Crystal	Symmetry	Functional	Remark	Total energy with respect to the I41/amd structure [meV per atom]
cubic AuCu	Pm-3m, cubic	OFR2	doubtful: it includes the strain energy of another functional's geometry	-12.79